Calculated properties

Pca21-phase Hf0.5Zr0.5O2 with calcium on 3.12% of its cation sites, 1.56% of its O sites vacant to compensate and a further 1.56% vacant without compensation, cell and ions relaxed to zero stress, single Zr16Hf15CaO62 SQS cell | HSE06 (remark: not checked against measurements) | Hill bulk modulus: 208 GPa | Hill shear modulus: 104 GPa
polar orthorhombic (Pca21) ZrO2 with Sr on 6.25% of the cation sites and W on 6.25% of the cation sites, stress-free, one quasi-random Zr28Sr2W2O64 cell | GGA-PBEsol (remark: not checked against measurements; uncertain, as one strain is very soft) | Hill bulk modulus: 185 GPa | Hill shear modulus: 90 GPa
tetragonal (P42/nmc) HfO2 with Ca on 3.12% of the cation sites, compensating vacancies on 1.56% of the O sites and uncompensated vacancies on 1.56% of the O sites, stress-free, one quasi-random Hf31CaO62 cell | r2SCAN+rVV10 (remark: not checked against measurements; the tetragonal cell is distorted, and is tetragonal only on average) | Hill bulk modulus: 209 GPa | Hill shear modulus: 73 GPa
polar orthorhombic (Pca21) HfO2 with Al on 6.25% of the cation sites and H on 3.12% of the anion sites, stress-free, one quasi-random Hf30Al2O62H2 cell | r²SCAN (remark: not checked against measurements) | Hill bulk modulus: 206 GPa | Hill shear modulus: 107 GPa
polar orthorhombic (Pca21) HfO2 with C on 1.56% of the anion sites and compensating vacancies on 1.56% of the O sites, stress-free, Hf32CO62 cell | r²SCAN (remark: not checked against measurements) | Hill bulk modulus: 222 GPa | Hill shear modulus: 110 GPa
Pca21-phase Hf0.5Zr0.5O2 with strontium on 3.12% of its cation sites, 1.56% of its O sites vacant to compensate and a further 1.56% vacant without compensation, cell and ions relaxed to zero stress, single Zr16Hf15SrO62 SQS cell | LDA (remark: not checked against measurements) | Hill bulk modulus: 225 GPa | Hill shear modulus: 104 GPa
cation-anion co-doped m-ZrO2 (P21/c), Al on 3.12% of cation sites, H on 1.56% of anion sites, cell and ions relaxed to zero stress, single Zr31AlO63H SQS cell | r2SCAN+rVV10 (remark: not checked against measurements) | Hill bulk modulus: 177 GPa | Hill shear modulus: 86 GPa
Hf0.5Zr0.5O2 (polar orthorhombic, No. 29) doped with Al and P on 3.12% and 3.12% of the cation sites respectively, cell and ions relaxed to zero stress, single Hf15Zr15AlPO64 SQS cell | r2SCAN+rVV10 (remark: not checked against measurements; uncertain, as one strain is very soft) | Hill bulk modulus: 198 GPa | Hill shear modulus: 93 GPa
HfO2 (polar orthorhombic, No. 29) doped with Al and W on 12.5% and 6.25% of the cation sites respectively, cell and ions relaxed to zero stress, single Hf26Al4W2O64 SQS cell | LDA (remark: not checked against measurements) | Hill bulk modulus: 186 GPa | Hill shear modulus: 100 GPa
Hf0.5Zr0.5O2 in the tetragonal P42/nmc structure with Sc replacing 3.12% of the cations and H replacing 1.56% of the anions, cell and ions relaxed to zero stress, single Zr16Hf15ScO63H SQS cell | r2SCAN+rVV10 (remark: not checked against measurements) | Hill bulk modulus: 198 GPa | Hill shear modulus: 73 GPa
polar orthorhombic (Pca21) HfO2 with Y on 12.5% of the cation sites and Mo on 6.25% of the cation sites, stress-free, one quasi-random Hf26Y4Mo2O64 cell | GGA-PBEsol (remark: not checked against measurements) | Hill bulk modulus: 186 GPa | Hill shear modulus: 96 GPa
Pr-doped m-Hf0.5Zr0.5O2 (P21/c), 18.8 cat% Pr, with 4.69% compensating O vacancies, cell and ions relaxed to zero stress, single Hf13Zr13Pr6O61 SQS cell | r2SCAN+rVV10 (remark: not checked against measurements) | Hill bulk modulus: 153 GPa | Hill shear modulus: 75 GPa